Computed values

Q: What does HSE06 hybrid DFT give for a Zn6Zr2Sc(10-10) slab (P6/mmm) (t_film = 12.8 Å)?
A: The vacuum work function is 4.4 eV.

Q: What does HSE06 hybrid DFT give for an AuPd2Fe(110) slab (P4/mmm) (t_film = 3.9 Å) (remark: doubtful: it includes the strain energy of another functional's geometry)?
A: The surface energy is 1.4 J/m².

Q: What does DFT (PBEsol) give for TiFeSi (P-62m)?
A: The density of electronic states g(E) within roughly 0.4 eV on either side of the Fermi level is 0.660 states/eV per atom, the spin polarisation in the vicinity of the Fermi level is 33.20 % and the largest on-site spin moment is 0.871 Bohr magnetons.

Task: estimate the HSE06 hybrid DFT result for gallium incorporated on the lead sublattice in TiRu2PbO6 (R3) (substitution level 1/4) (remark: doubtful: it includes the strain energy of another functional's geometry).
Answer: substitutional energy -3.3 eV

Task: estimate the HSE06 hybrid DFT result for a neutral Mo vacancy (next to 1 Mo, 4 Ta and 3 W) in Ta3W2Mo4 (P-3m1) (36-atom cell).
Answer: density of electronic states g(E) within roughly 0.4 eV on either side of the Fermi level 0.458 states/eV per atom

Q: What does r2SCAN meta-GGA give for an Al3CuNi(11-20) slab (R3m) (t_film = 8.3 Å)?
A: The vacuum work function is 4.3 eV.

Q: What does WC give for the (101) surface of ScTe4 (P4/mcc) (9.7 Å film)?
A: The electron affinity is 4.8 eV.

Task: estimate the DFT (PBEsol) result for Ni5Pd2Co2 (C2/m).
Answer: density of electronic states g(E) within roughly 0.4 eV on either side of the Fermi level 1.236 states/eV per atom, spin polarisation in the vicinity of the Fermi level -66.58 %, Voigt–Reuss–Hill shear modulus 98.48 GPa, isotropic Young's modulus in the Voigt–Reuss–Hill (VRH) scheme 257.3 GPa, largest on-site spin moment 1.858 Bohr magnetons and polycrystalline Poisson's ratio ν (Hill average) 0.306

Q: What does r2SCAN meta-GGA give for phosphorus incorporated on the sulfur sublattice in InY3S (Cmcm) (substitution level 1/6)?
A: The a-axis length is 3.965 Å, the unit cell dimension b is 12.98 Å, the lattice constant c is 10.34 Å, the average bond length at the dopant site (6 nearest neighbors) is 2.712 Å and the volume change per atom is 0.568 %.

Task: estimate the HSE06 hybrid DFT result for gallium incorporated on the magnesium sublattice (site 1 of 2) in high-pressure clinoenstatite (magnesium metasilicate) (C2/c) (substitution level 1/12).
Answer: substitutional energy 5.1 eV

Task: estimate the BEEF-vdW result for a neutral interstitial copper atom in AlGa6InN8 (F-43m) (supercell of 32 atoms) (remark: doubtful).
Answer: total spin magnetic moment of the cell 0.207 Bohr magnetons and largest on-site spin moment 0.014 Bohr magnetons

Q: What does optB86b-vdW give for bismuth incorporated on the selenium sublattice (site 2 of 4) in a sheet of Mo2WSe4Te2 (substitution level 1/12) (remark: doubtful)?
A: The electron affinity is 5.3 eV.

Q: What does optPBE-vdW give for a neutral barium vacancy in CuBa (R-3m) (supercell of 28 atoms) (remark: doubtful: the average over energy may be far from the value at the Fermi level itself, and can even change the other way)?
A: The density of electronic states g(E) within roughly 0.4 eV on either side of the Fermi level is 0.781 states/eV per atom.

Task: estimate the r2SCAN meta-GGA result for a Sn2In2Cu(110) slab (C2/c) (t_film = 11.2 Å) (remark: doubtful: it includes the strain energy of another functional's geometry).
Answer: surface energy 0.5 J/m²

Q: What does OFR2 give for the (110) surface of TiO2-II (Pbcn) (7.0 Å film) (remark: doubtful: it includes the strain energy of another functional's geometry)?
A: The surface energy is 1.0 J/m².
Experimentally, TiO2 (rutile, P42/mnm) has a mean surface energy of 2.2 J/m² (anhydrous surface).

Q: What does PET-MAD-S 1.6 (machine-learned potential) give for antimony incorporated on the tellurium sublattice (site 3 of 4) in Cd3SeTe2 (Cm) (substitution level 1/12)?
A: The substitutional energy is 1.4 eV.

Q: What does optPBE-vdW give for a Pd7V5(110) slab (C2/m) (t_film = 10.3 Å)?
A: The vacuum work function is 4.9 eV.

Q: What does SOGGA11 give for IrCrTi2 (Fm-3m)?
A: The calculated band-gap energy is 0.0 eV.

Q: What does DFT (PBEsol) give for a neutral zirconium vacancy (5-fold site) in NiTi5Zr2Si8 (Pm) (pure-element reservoirs, 32-atom supercell)?
A: The formation energy E_f is 3.6 eV.

Task: estimate the DFT (PBEsol) result for Al2CoRu2 (I4/mmm).
Answer: density of electronic states g(E) within roughly 0.2 eV on either side of the Fermi level 0.849 states/eV per atom, spin polarisation in the vicinity of the Fermi level -24.57 %, Voigt–Reuss–Hill shear modulus 103.7 GPa, isotropic Young's modulus in the Voigt–Reuss–Hill (VRH) scheme 265.3 GPa, c11 277.3 GPa and c12 183.7 GPa

Q: What does DFT (PBEsol) give for a SnZn2SiN4(010) slab (Pmn21) (t_film = 11.2 Å)?
A: The surface energy is 1.1 J/m².

Task: estimate the r2SCAN meta-GGA result for a HgCd2Se2Te(010) slab (Cm) (t_film = 6.6 Å).
Answer: surface energy 0.3 J/m²

Q: What does rigid-ion Morse (force field) give for the (100) surface of Mg3ZnO4 (Imm2) (7.0 Å film)?
A: The surface energy is 1.2 J/m².

Task: estimate the DFT (PBEsol) result for a Pd5V(100) slab (Cmmm) (t_film = 7.7 Å).
Answer: net magnetic moment μ 0.1 μ_B/atom

Task: estimate the DFT (PBEsol) result for Rb2PdO2 (Cmc21).
Answer: ΔHf -1.0 eV/atom

Task: estimate the DFT-LDA result for tin incorporated on the bismuth sublattice (8-fold site) in Bi2ZnCaBa (Cmc21) (substitution level 1/12).
Answer: calculated highest occupied to lowest unoccupied eigenvalue gap 0.000 eV

Task: estimate the DFT-LDA result for a neutral tellurium vacancy (next to 1 Pt and 2 Sn) in PtSn3S6Te2 (Cm) (pure-element reservoirs, 24-atom supercell) (remark: doubtful: it includes the strain energy of another functional's geometry).
Answer: formation energy E_f 1.2 eV

Task: estimate the DFT (PBEsol) result for a CuMgP(001) slab (P4/nmm) (t_film = 6.1 Å).
Answer: surface energy 0.8 J/m²

Q: What does r2SCAN meta-GGA give for a neutral sulfur vacancy (next to 3 Zr) in a sheet of TiZr3S8 (supercell of 36 atoms) (remark: doubtful: the moment doesn't fit the electron count, so bands are partly filled on this k-mesh)?
A: The total spin magnetic moment of the cell is 1.5 Bohr magnetons and the largest on-site spin moment is 0.279 Bohr magnetons.

Task: estimate the r2SCAN meta-GGA result for Bi substituting for S in Sr2Fe3O3S2 (Pbam) (1 in 8).
Answer: a-axis length 7.518 Å, unit cell dimension b 10.31 Å, lattice constant c 3.959 Å, average bond length at the dopant site (4 nearest neighbors) 2.784 Å and volume change per atom 2.920 %

Q: What does HSE06 hybrid DFT give for thallium incorporated on the aluminum sublattice (4-fold site) in Al3ZnPd4La2 (C222) (substitution level 1/9) (remark: doubtful: it relaxed to a cell whose proportions differ from the given one's by over 8%)?
A: The density of electronic states g(E) within roughly 0.4 eV on either side of the Fermi level is 0.465 states/eV per atom.

Q: What does HSE06 hybrid DFT give for a V2TiBaO8(10-10) slab (P-3m1) (t_film = 9.5 Å)?
A: The surface energy is 1.1 J/m².